According to DFT-r2SCAN, a neutral missing Zn atom (VZn) (site 2 of 3) in ordered Mg0.4Zn0.6S [Cm, #8] (30 atoms per supercell, pure elements as reference) has a ΔE_f of 4.84 eV.